Simulation summary

Calculations on the oxygen dangling bond (two aluminum neighbors) with added hydrogen close to the interface of amorphous Al2O3 on single-layer WSe2 (1.5 angstroms inside the Al2O3 (amorphous) from interface 1) with HISS (remark: one site in one model; a lower structure may be missing; not checked against measurements) yield a binding energy (positive if bound) relative to a free H atom (Fermi level at the VBM of monolayer WSe2) of 3.73 eV, a binding energy (positive if bound) relative to a free H atom (Fermi level at mid-gap of monolayer WSe2) of 2.82 eV and a binding energy (positive if bound) relative to a free H atom (Fermi level at the CBM of monolayer WSe2) of 1.91 eV.
Calculations on dissociative electron ionisation of an isolated SiCl(NCO) molecule into SiCl⁺, neutral NCO and 2 outgoing electrons with B2GP-PLYP-D3(BJ)//ωB97X-D3(BJ) (remark: not checked against measurements) yield a thermochemical threshold at 0 K of 12.09 eV.
With DFT (r2SCAN), we obtain for InP (F-43m) with Si on 3.12% of the P sites (6.1×10²⁰ cm⁻³) (periodic array of neutral dopants, at the undoped r2SCAN+rVV10 lattice) (remark: not checked against measurements) a change in the Fermi level's distance below the VBM on including SOC (rigid bands of the undoped host holding as many holes) of 0.028 eV.
With transition-state theory on optB88-vdW//r²SCAN+rVV10, we obtain for the reaction O-[C3H9Si]* + Hf(NEtMe)4 → O-Hf(NEtMe)3* + [C3H9Si]NEtMe (Hf(NEtMe)4 = tetrakis(ethylmethylamido)hafnium) at a full inhibitor layer of (dimethylamino)trimethylsilane (bound by SiMe3(NMe2) + H* → SiC3H9* + C2H7N; 2.5 per nm²) on amorphous HfO2 with 6.7 OH/nm² (1.19 nm² surface unit cell, gas-phase pressure of 10 Pa) (remark: not checked against measurements; one patch of a glass that a learned potential made; with estimated vibrations) a log10 k_fwd (k_fwd in s⁻¹, adsorbed reactant) at 250 °C of -18.4.
Calculations on an O atom (bonded to 2 Ga and 1 Zn; 2.65 Å from the defect) at an O vacancy (charge 0; the missing O was bonded to 2 In and 1 Ga; nearest metals Ga at 1.2 Å, In at 1.8 Å, In at 2.6 Å, Ga at 3.3 Å and Zn at 3.6 Å) in amorphous InGaZnO4 of low density (5.53 g/cm³) with LAK on r²SCAN geometries (remark: such values missed their lab check; a learned potential made the glass) yield a ¹⁷O quadrupole coupling constant (C_Q) of 4.86 MHz.
Calculations on an F atom (in FXe; bonded to Xe; accepting an H bond from O) of reacted XeF2 (split into FXe (on O) and F (on Si)) on dehydrated a-SiO2 (strained, exposed Si sites, 1.4 free OH nm⁻²) (adsorbed at an areal density of 0.69/nm²) with r²SCAN+rVV10 (remark: one small patch, and a learned potential made the glass; the surface is metastable, as it has a lower form; other products may be lower) yield a r(F-Xe) of 2.05 Å, a H···acceptor distance of the hydrogen bond accepted from O of 1.78 Å and a vertical distance above the highest heavy atom of the adsorbate-free surface of 1.7 Å.
With rev-vdW-DF2, we obtain for cyclo[C(C(C)(CH2))CCHC(CH3)(O)CHCH]* → cyclo[C(C(C)(CH2))CCC(CH3)(O)CHCH]* + H* on Ru(10-11) a d(C–H) at the transition state for the bond being cleaved of 1.67 Å, a ν_imag of the transition state (magnitude, slab frozen) of 875 cm⁻¹, a net QTAIM charge on the adsorbate in the transition state of -1.95 e and a zero-point vibrational energy correction to the forward reaction barrier of -0.15 eV.
With rev-vdW-DF2//r²SCAN+rVV10, we obtain for the reaction O(surface) + Br2(g) → 2 Br(surface) + 1/2 O2(g) on rearranged bare β-Ga2O3(010) after 2-for-1 replacement of oxygen by bromine (0.7 O replaced per nm²) (1.37 nm² slab cell) (remark: not checked against measurements; a rebuilt layer, which a real surface needn't reach) an integral reaction energy at this coverage, averaged from zero coverage of -1.40 eV.
Calculations on a free-standing 1.13 nm thick (110) film of MoSi2 in I4/mmm (5 atomic layers) with DFT (r2SCAN) yield a geometry-optimised interlayer separation (layers 1 and 2 from the top) of 2.221 Å, a geometry-optimised interlayer separation (layers 2 and 3 from the top) of 2.270 Å and a geometry-optimised interlayer separation (layers 3 and 4 from the top) of 2.270 Å.
With transition-state theory on rev-vdW-DF2//r²SCAN+rVV10, we obtain for the reaction OH* + BuSH → SBu* + H2O (BuSH = butanethiol) on amorphous Ta2O5 with 4.7 OH/nm² (1.27 nm² surface unit cell, gas-phase pressure of 10 Pa) (remark: this method missed its lab check on sticking probabilities; a lower path may exist; one patch of a glass that a learned potential made; the slab has a lower form) a common logarithm of the net per-site reaction rate in s⁻¹ at 150 °C, competition from other reactions ignored of -1.4, a common logarithm of the net per-site reaction rate in s⁻¹ at 250 °C, competition from other reactions ignored of -1.5, a common logarithm of the net per-site reaction rate in s⁻¹ at 350 °C, competition from other reactions ignored of -1.5 and a common logarithm of the net per-site reaction rate in s⁻¹ at 450 °C, competition from other reactions ignored of -1.5.
With r²SCAN + Boltzmann transport, we obtain for L12 Pt3Ag in Pm-3m (remark: this method missed its lab check) a phonon contribution to the electrical resistivity at 295 K of 9.07 micro-ohm cm, a phonon contribution to the electrical resistivity at 373 K of 11.4 micro-ohm cm and a phonon contribution to the electrical resistivity at 673 K of 19.6 micro-ohm cm.
With rev-vdW-DF2//r²SCAN+rVV10, we obtain for H2S adsorbed on hydroxylated monoclinic ZrO2(-111), with 2.3 terminal OH, 2.3 bridging OH and 2.3 H2O per nm² (coverage 0.75 per nm², intact) (remark: not checked against measurements) a ΔE_ads (negative means binding) of -0.59 eV.
With r²SCAN with HSE06 band edges, we obtain for P in an interstitial position (P_i) in cubic boron arsenide in F-43m, no. 216 (remark: a lower state may be missing) a highest stable charge state of 1 e and a lowest stable defect charge state of -1 e.
Calculations on Se_i within the layer of freestanding monolayer WSe2 (2H phase) under a biaxial compressive strain of 2% with rev-vdW-DF2 (remark: the same atoms are lower as another defect; such values missed their lab check) yield a (2+/1+) charge transition level above the VBM of -0.37 eV, a (2+/1+) charge transition level below the CBM of 1.91 eV, a defect level ε(+2/+1) with respect to the vacuum level of -5.60 eV, a (1+/0) charge transition level above the VBM of 0.47 eV, a (1+/0) charge transition level below the CBM of 1.08 eV and a defect level ε(+1/0) with respect to the vacuum level of -4.77 eV.
With transition-state theory on RPBE//r²SCAN+rVV10, we obtain for the reaction Si2H6(g) → SiH3* + SiH3* (dissociative adsorption; SiH3 goes to the Si atom and SiH3 to the Ge atom) at the two atoms of one dimer (bare Si and bare Ge) on strained Si0.5Ge0.5(001)-(2×1):H, lattice-matched in plane to Si (−2.0%), with the reaction site excluded from the H coverage (in-plane supercell area 2.36 nm²) (remark: r2SCAN+rVV10 missed its lab check on barriers; one random arrangement of the alloy) a decadic logarithm of the rate per available site in 1/s, from the gas phase over the barrier, at 1 Torr and 400 °C of -4.8, a decadic logarithm of the rate per available site in 1/s, from the gas phase over the barrier, at 1 Torr and 600 °C of -3.2, a decadic logarithm of the rate per available site in 1/s, from the gas phase over the barrier, at 1 Torr and 800 °C of -2.2 and a decadic logarithm of the rate per available site in 1/s, from the gas phase over the barrier, at 1 Torr and 1000 °C of -1.4.
Calculations on Al on Si's site next to interstitial C in diamond cubic Si in Fd-3m (charge 0, spin 1/2, about C2v symmetry, nucleus: Si with 4 Si at 2.34 to 2.36 Å, 5.26 Å from the atom with the most spin, mean of 4 alike) with r²SCAN on HSE06 geometries (remark: the isotropic part lacks core polarization) yield an A_iso(²⁹Si) of -12.8 MHz and an anisotropic ²⁹Si hyperfine constant b (A∥ = a + 2b) of -1.48 MHz.
Calculations on a free pair of neutral titanium and barium atoms (most stable electronic state found, E = 0 for the dissociated atoms) with scalar-relativistic ωB97M-V (remark: not checked against measurements) yield a V(r = 1.3 Å) of 53.28 eV, a V(r = 1.4 Å) of 36.02 eV, a V(r = 1.5 Å) of 24.43 eV, a V(r = 1.6 Å) of 16.54 eV, a V(r = 1.8 Å) of 7.478 eV and a V(r = 2 Å) of 3.172 eV.
Calculations on the second transition state in the aqueous cleavage of the Ge-O bond of Ge(OH)2F-OSiH3 (a cluster model of SiGe's oxide) by OH⁻ (3 further explicit waters, etchant at 1 mol/L, associative path; at this point: Ge-O breaks) with ωB97M-V/SMD//B3LYP-D4 yield a Wiberg bond index (WBI) for the Ge-O bond to the departing group of 0.09, an IAO atomic charge at the Ge centre of 1.80 e and a q_IAO(leaving O) of -1.04 e.
Calculations on the reaction SiCl2F2* → SiClF2* + Cl* on Si-terminated NbSi2(10-12) with RPBE//rev-vdW-DF2 (remark: the reactant is unbound in this method, so this means little) yield an energy barrier for the surface reaction from the adsorbed initial state of 0.67 eV.
Calculations on Pca21-phase Hf0.5Zr0.5O2 doped with 12.5% Y and 6.25% Ge (cation-site basis) and containing 3.12% compensating O vacancies (O-site basis) (fully relaxed, one Hf13Zr13Y4Ge2O62 SQS, uniform switching through the tetragonal P4_2/nmc structure) with r²SCAN+rVV10 (remark: not checked against measurements; the tetragonal structure is distorted; the reversed state isn't stable) yield a barrier for reaching the tetragonal structure of 19.8 meV per formula unit.
Calculations on the reaction [C5H4N]* + HfCl4 → Cl* + [C5H4N]HfCl3* at a full inhibitor layer of pyridine (bound by pyridine → C5H4N* + H*; 3.8 per nm²), less one molecule per cell, on bare C54-TiSi2(001) (1.57 nm² cell) with rev-vdW-DF2//r²SCAN+rVV10 (remark: not checked against measurements; the slab has a lower form) yield a ΔE, separated reactants → adsorbed products of 0.00 eV.
Calculations on In and La co-doped wurtzite AlN (4.17% and 4.17% of cation sites, respectively) (zero stress, one Al44In2La2N48 special quasirandom structure (SQS)) with DFT (PBEsol) (remark: the same calculation in r2SCAN+rVV10 missed its lab check) yield an optical dielectric constant normal to the c-axis of 4.94 and an ε_∞ parallel to c of 5.12.
With rev-vdW-DF2, we obtain for F in place of one Pt atom 4.6 Å below the Pt(111) surface a vertical offset of F above the highest atoms of the clean substrate of -4.71 Å, a F off-centering distance of 0.13 Å, a shortest F–Pt distance of 2.67 Å, a partial charge on F from Bader analysis of -0.64 e and a maximum displacement of the host atoms of 0.09 Å.
With ωB97X-D3(BJ), we obtain for the product complex for the gas-phase ligand-exchange reaction Ir(CH2CHCH2)(CO)3 + SiH2Cl2 → IrCl(CO)3 + SiH2ClCH2CHCH2 (multiplicity = 1) a S_rel (298 K, 1 bar, separated reactants as zero) of -179.5 J/(mol K) and an overall charge on the first reactant's atoms by Hirshfeld (stockholder) partitioning of 0.25 e.